Computed values

compound & symmetry & system & method & remark & result \\
\hline
4-atom zinc nucleus on the clean TiN(100) surface & - & most favorable stacked or standing-up configuration & r2SCAN+rVV10 & - & minimum Zn–Zn distance within the cluster 2.45 Å; minimum distance to surface N atoms 2.15 Å; q$_B$(cluster) -0.24 e; cluster net spin magnetic moment from Hirshfeld analysis 0.0 Bohr magnetons; metal–support adhesion energy of the whole cluster, with the free cluster held in its adsorbed shape (positive if bound) 1.94 eV \\
amorphous HfO2 on amorphous InGa3Zn2O8 & - & O atom (bonded to 3 Hf at 2.00 to 2.14 Å; 2.7 Å from the defect's centre; 5.0 Å into the amorphous HfO2 from the interface) at interstitial H (charge +1; 5.7 Å into the amorphous HfO2 from the interface) in a stack & PBEsol ΔSCF on HSE06 geometries & atoms' shifts narrowly missed their lab check; one small model of the interface; includes a wider rearrangement of the stack & ΔE$_B$(O 1s) referenced to the average line position inside the a-HfO$_2$ layer without the defect 0.18 eV; initial-state contribution to the O 1s core-level shift relative to the mean line position inside defect-free amorphous HfO$_2$ 0.11 eV; screening contribution to the O 1s binding-energy shift with respect to the average inside the a-HfO$_2$ without the defect 0.07 eV \\
an O vacancy with added F near the interface of Si4O5N2 on Si(001) & - & 1.5 Å into the amorphous Si4O5N2 from interface 1 & HSE & one site in one model; a metastable level; the passivant doesn't stay bonded at the defect; its rebonding leaves an atom further out short of a bond; this method missed its lab check & defect level (+1/0) above E$_V$ of silicon 1.13 eV; defect level (0/-1) above E$_V$ of silicon 0.43 eV \\
Ru (elemental ruthenium) & P6$_3$/mmc, hexagonal & pair of fluorine atoms substituting for ruthenium in off-center positions, 96-atom supercell, F–F distance 2.22 Å, site separation 2.65 Å, no common host neighbours, both F coordinated by 2 Ru & r²SCAN & this method missed its lab check on indium's pairs in Cu and Ag; may include binding to the vacancy beside F & binding energy E$_b$ (positive values indicate an attractive interaction) 1.528 eV \\
α-cristobalite SiO2(101) with 4.9 single silanols per nm² & - & reaction OH* + NH3 → NH2* + H2O (surface group's replacement), 1.63 nm² cell & HSE06-D3(BJ)//r2SCAN+rVV10 & not checked against measurements & initial-state adsorption energy ΔE$_{ads}$ (negative if energetically favourable) -0.71 eV; net energy change from isolated reactants to isolated products 0.39 eV; reaction energy from separated reactants to separated products at the most favorable site found 0.34 eV; reaction energy ΔE from non-interacting reactants to adsorbed products, desorption not included -0.33 eV; gaseous product desorption energy 0.72 eV \\
one Pb atom on a free-standing 1H-WSe$_2$ sheet missing one complete WSe_6 trigonal prism & - & - & HSE06+rVV10 on r2SCAN+rVV10 geometries & the same calculation in r2SCAN+rVV10 missed its lab check; the empty opening is metastable & binding energy at the most stable site, relative to the free atom (positive = bound) 6.70 eV; ΔE at the most stable site, relative to an adatom on the defect-free sheet -5.76 eV \\
wurtzite aluminium nitride & - & Si–vacancy defect pair (Si$_\text{Al}$–V$_\text{N}$), spin magnetic moments of 0 and 1 μB in charge states -2 and -3, respectively & HISS & one charge is never the lowest (negative U); one vibration describes it poorly; such barriers missed their lab check, and real ones can be far lower & classical thermal barrier for electron capture from the 1D configuration-coordinate model, starting charge state -2 0.02 eV; Marcus-theory energy barrier to electron capture, initial charge -2 0.00 eV \\
amorphous In-Ga-Zn oxide (In:Ga:Zn = 10:1:1) & - & In atom (neighbours O at 2.09, 2.10, 2.14, 2.17 and 2.49 Å; nearest metal Zn at 3.22 Å; 1.8 Å from the defect) at an O vacancy (charge +2; the missing O was bonded to 3 In; nearest metals In at 1.8 Å, In at 2.4 Å, In at 2.5 Å, In at 3.2 Å and In at 3.3 Å) & r²SCAN & not checked against measurements; a learned potential made the glass; without the cell's charged background, about 0.2 eV higher per unit of positive charge; with the core hole its sign may differ & In 1s BE shift (initial state only) vs. mean In BE of the defect-free film 0.74 eV; initial-state contribution to the In 1s binding energy shift, referenced to the same atom with no defect present 0.56 eV \\
CoSi$_2$ (cobalt disilicide) & Fm$\bar{3}$m, cubic & Nb in an interstitial position (Nb$_\text{i}$) & PBEsol on r2SCAN geometries & not checked against measurements & solution energy of Nb relative to bulk Nb 0.17 eV \\
substitutionally doped 2H-MoS$_2$ (P63/mmc, Cl on S, site fraction 6.25%, N_Cl = 2.3×10²¹ cm⁻³) & - & bulk layered material, dopants in the neutral charge state, periodically repeated, pristine-host r2SCAN+rVV10 cell, 3m point symmetry at the dopant site, without SOC & HSE06 on r2SCAN+rVV10 geometries & not checked against measurements; another form is close in energy, and other methods may prefer it; the conduction band edge is ill-defined & shift on doping of the fourth-lowest level into which the conduction band edge splits (majority spin) 0.081 eV; spectral weight of the fourth-lowest level into which the conduction band edge splits (majority spin) 18 %; shift on doping of the fifth-lowest level into which the conduction band edge splits (majority spin) 0.379 eV; spectral weight of the fifth-lowest level into which the conduction band edge splits (majority spin) 8 % \\
amorphous silicon nitride with excess silicon and 13 at.% incorporated H (SiN:H, simulated as Si$_{52}$N$_{56}$H$_{16}$) & - & reaction Si-Si + NH3 → Si-NH2 + H-Si of one molecule with one Si-Si bond, one site selected for a low-lying transition state, d(Si–Si) = 2.6 Å, attacked Si with 2 N and 2 Si neighbors, leaving Si with 1 N and 3 Si, ∠ at the latter = 109°, 112° and 126° from this bond & rev-vdW-DF2 on r2SCAN+rVV10 geometries & barely checked against measurements; the glass is a bond-switching model; probably about 0.2 eV too low, to judge by coupled cluster on molecules; a higher saddle may lie on the way & transition-state energy relative to the gas-phase molecule and pristine glass 0.66 eV; E$_{act}$ with respect to the molecule's most favorable state next to the bond 1.20 eV \\
ZrSiO$_4$ (zirconium(IV) silicate) & I4$_1$/amd, tetragonal & Al–H defect pair (Al$_\text{Si}$–H$_\text{i}$), charge -1, spin 1/2, about C1 symmetry, nucleus: O with 1 Si at 1.61 Å and 2 Zr at 2.21 to 2.22 Å, 2.22 Å from the atom with the most spin & HSE & this charge is never the stable one; the sign means little, as η is near 1 & oxygen-17 quadrupole coupling constant (QCC) -2.67 MHz; η$_Q$ 0.92 \\
first intermediate in the dissolution of SiO$_2$ in water, hydrolysing the Si-O bond of the cluster model Si(OSiH$_3$)(OH)$_2$-OSiH$_3$ & - & 6 further explicit waters, in pure water, associative path; at this point: adduct & B3LYP-D4/C-PCM & - & r(Si–O_leaving) 1.802 Å \\
stibnite diantimony trisulfide & Pnma, orthorhombic & Sr on the Sb site (Sr$_\text{Sb}$), Wyckoff 4c, CN = 6 (S), d$_{avg}$ = 2.84 Å & r2SCAN+rVV10 & - & strontium Bader net charge at a total defect charge of +1 1.53 e; strontium Bader net charge at a total defect charge of -1 1.53 e \\
amorphous Ga-Zn oxide (Ga:Zn = 2:1) & - & Zn atom (bonded to 4 O; 3.51 Å from the defect) at an O vacancy holding two H (charge +2; as one H on metal and a hydroxyl; the missing O was bonded to 2 Ga and 2 Zn; nearest metals Ga at 1.7 Å, Ga at 2.3 Å, Zn at 2.4 Å, Zn at 2.5 Å and Ga at 3.5 Å) & r²SCAN & such values missed their lab check; a learned potential made the glass & ⁶⁷Zn NQCC (C_Q) -12.1 MHz; asymmetry parameter η of the electric field gradient tensor 0.58 \\
a-HfO$_2$ (6.7 F/nm²) & - & surface Hf atom (bonded to 5 O and F, and to N of the adsorbate; 3.3 Å below the adsorbate-free surface's top heavy atom) beside intact adsorbed Hf(NMe2)4, adsorbed at an areal density of 0.84/nm² & r2SCAN+rVV10 & one small patch, and a learned potential made the glass; the surface is metastable, as it has a lower form & d$_{min}$(Hf–O) 2.01 Å; longest Hf–O bond 2.46 Å; bonded Hf–F distance 2.13 Å; substrate–adsorbate bond distance d(Hf–N) 2.47 Å \\
SiHCl$_3$ adsorbed on (111)-oriented, Ni/Si-terminated NiSi after prior adsorption of 2.6 PF$_3$ per nm² & - & supercell area of 1.16 nm² & rev-vdW-DF2 & - & q$_{Bader}$(ads) 0.01 e; ΔΦ (after minus before adsorption) -0.20 eV; highest-frequency harmonic mode of the adsorbate 2237 1/cm \\
amorphous Si$_3$N$_4$ at surface coverages of 4.3 nm⁻² for NH$_2$ and 4.3 nm⁻² for NH & - & band of the symmetric N-H stretch of weakly hydrogen-bonded NH2 bonded to Si (mixed with the symmetric N-H stretch of weakly hydrogen-bonded NH2 bonded to Hf and Si; one mode per cell) at the reacting site after the step N-H* + HfCl4 → N-HfCl3* + HCl, 1.2 nm² surface cell & rev-vdW-DF2 & one small patch, and a learned potential made the glass; the product may have lower forms & mean length of the bonds involved in the stretch 1.025 Å \\
O_i at the Σ5 (210)[001] STGB in fcc Cu & - & areal density of 1 O per 0.14 nm² of interface, extension normal to the interface at 0 K, in-plane cell vectors frozen, 30-site bicrystal, minimum width 3.6 Å, interfaces 12 Å apart, strain relative to the O-free bicrystal length, tensile stress positive & RPBE & a rearranged structure's, as it has already given way in part & normal stress at 18% strain 7.4 GPa; normal stress at 21% strain 7.0 GPa; normal stress at 24% strain 8.8 GPa \\
Ga$_3$AlP$_4$ & P$\bar{4}$3m, cubic & K on the Ga site (K$_\text{Ga}$), chemically ordered alloy & r²SCAN & - & potassium Bader net charge at a total defect charge of 0 0.73 e; potassium Bader net charge at a total defect charge of -1 0.72 e; potassium Bader net charge at a total defect charge of -2 0.72 e \\
θ-aluminum(III) oxide & C2/m, monoclinic & N on the O site (N$_\text{O}$), O site, CN = 3 (Al), d$_{avg}$ = 1.79 Å, M = 1 μB (q = 0), 0 μB (q = -1), metastable at q = -1 & r²SCAN & such values missed their lab check & PL FWHM (0 K, electron capture, initial charge 0) 0.74 eV; emission FWHM at 0 K for hole capture in charge state -1 0.71 eV \\
gas-phase ligand exchange between Pt(CH$_3$)$_2$(CO)$_2$ and GeH$_4$ to form PtH(CH$_3$)(CO)$_2$ and GeH$_3$CH$_3$ & - & - & PW6B95-D3(BJ)//ωB97X-D3(BJ) & not checked against measurements & enthalpy change of the reaction at 298 K -28.2 kJ mol⁻¹ \\
Mo(110) surface reaction step MoF$_6$(s) + Si(CH$_3$)$_3$(s) → MoF$_5$(s) + SiF(CH$_3$)$_3$(s), with (s) denoting an adsorbed surface species & - & - & RPBE//rev-vdW-DF2 & an adsorbed state has a lower form, perhaps behind a barrier; a lower minimum lies just before the saddle; only an estimate, as no saddle converged; further bonds break past the saddle & E$_{TS}$ − E$_{IS}$, with the reactants adsorbed separately as the initial state 0.13 eV \\
(10$\bar{1}$0) facet of LaCl$_3$ & - & reaction La* + 3 Cl* + 3 CH3SH(g) → La vacancy + La(SCH3)3(g) + 3 HCl(g) at a top La atom (originally bonded to 8 Cl), 1.96 nm² supercell & ωB97M-V//r2SCAN+rVV10 & r2SCAN+rVV10 missed its lab check on which materials etch & ΔE$_{overall}$ per atom removed 8.10 eV \\